Calculated properties

Compound	Space group	System	Method	Remark	Specific surface energy [J m⁻²]
(11-20)-oriented HgCaO2 surface	P6_3/mmc	8.9 Å film	HSE06 hybrid DFT	-	0.58
Li2ZnSi	P63/mmc	(0001) surface, 4.1 Å film	MS-PBEl	doubtful: it includes the strain energy of another functional's geometry	0.40
(11-20)-oriented NbTa2HfN4 surface	P3m1	7.5 Å film	r2SCAN+SOC	doubtful: it includes the strain energy of another functional's geometry	2.66
Fe2Co3	R-3m	(0001) surface, 12.1 Å film	HSE06 hybrid DFT	doubtful: it includes the strain energy of another functional's geometry	2.55
Ti3In	Pm-3m	(111) surface, 11.9 Å film	vdW-DF3-opt2	doubtful: it includes the strain energy of another functional's geometry	1.88
MgLaNi2P2	P-3m1	(11-20) surface, 5.9 Å film	r2SCAN+rVV10	-	1.55
(010)-oriented ErNa3Cl6 surface	P2_1/c	3.6 Å film	CHGNet 0.3.0 (machine-learned potential)	-	0.30
(110)-oriented CrCs2F6 surface	Fm-3m	9.4 Å film	r2SCAN+rVV10	doubtful: it includes the strain energy of another functional's geometry	0.14
(001)-oriented Mo11V surface	Immm	13.2 Å film	GGA-PBEsol	-	3.09
VGe2	P6222	(11-20) surface, 8.7 Å film	GGA-PBEsol	-	1.52
(11-20)-oriented Mo6Ta2Ti surface	P-31m	7.7 Å film	PET-MAD-S 1.6 (machine-learned potential)	-	3.12
(101)-oriented InFe2Hf3 surface	P4/mmm	11.7 Å film	r2SCAN+rVV10	-	2.40
(110)-oriented AlAuMgCa surface	C2/m	8.1 Å film	r2SCAN+rVV10	doubtful: it includes the strain energy of another functional's geometry	1.23
(11-20)-oriented Ti4SbN2S surface	P-6m2	4.8 Å film	PET-MAD-S 1.6 (machine-learned potential)	-	1.67
(001)-oriented ScYSi surface	I4/mmm	7.6 Å film	GGA-PBEsol	-	1.02
MgCu2Zn4	R-3m	(0001) surface, 6.2 Å film	GGA-PBEsol	-	1.18
(0001)-oriented rh-indium oxide surface	-	4.9 Å film	r2SCAN meta-GGA	-	1.39
(110)-oriented In4Pd4Mg5 surface	I4/m	8.6 Å film	vdW-DF2	doubtful: it includes the strain energy of another functional's geometry	0.29
(11-20)-oriented TaZr3C2N2 surface	R-3m	8.0 Å film	GGA-PBEsol	-	3.25
Zr2Ti3N5	Immm	(010) surface, 8.8 Å film	HISS	doubtful: it includes the strain energy of another functional's geometry	1.56
(010)-oriented Sn2CdPbTe4 surface	C2/m	8.8 Å film	rev-vdW-DF2	doubtful: it includes the strain energy of another functional's geometry	0.34
(010)-oriented Cd5SSeTe3 surface	Cm	6.7 Å film	PET-OMat-S (machine-learned potential)	-	0.23
(001)-oriented BiIrTe surface	P2_13	9.8 Å film	r2SCAN meta-GGA	-	0.88
(010)-oriented V2TiC surface	Cmcm	13.0 Å film	r2SCAN meta-GGA	-	2.66
(0001)-oriented In3Pt2 surface	P-3m1	16.6 Å film	r2SCAN meta-GGA	-	1.03
In2AlP3	Cm	(010) surface, 6.1 Å film	PET-OMat-S+D3(BJ) (machine-learned potential)	-	0.97
Pt5Ge2	C2/c	(110) surface, 9.9 Å film	HSE06 hybrid DFT	doubtful: it includes the strain energy of another functional's geometry	1.71
α-TeO2	P41212	(100) surface, 12.1 Å film	r2SCAN+D4	doubtful: it includes the strain energy of another functional's geometry	0.60
VP	I41md	(110) surface, 13.3 Å film	DFT-LDA	doubtful: it includes the strain energy of another functional's geometry	2.67
rubidium (Rb)	I4/mmm	(001) face, 16.0 Å film	GGA-PBEsol	-	0.10
(110)-oriented Pd3FeTi4 surface	P4/mmm	10.0 Å film	PET-OMat-S (machine-learned potential)	-	1.69
(100)-oriented SnCoY surface	Pnma	7.2 Å film	DFT-LDA	doubtful: it includes the strain energy of another functional's geometry	1.58